When Co₃NiAl₄ (R3) (-1.5% uniaxial strain along [11-20], other dimensions held) is calculated with DFT-LDA, the density of states within about 0.2 eV of the Fermi level is 0.766 states/eV per atom. When TaNbC2 (Pmma) is calculated with revPBE, the density of states within about 0.2 eV of the Fermi level is 0.427 states/eV per atom.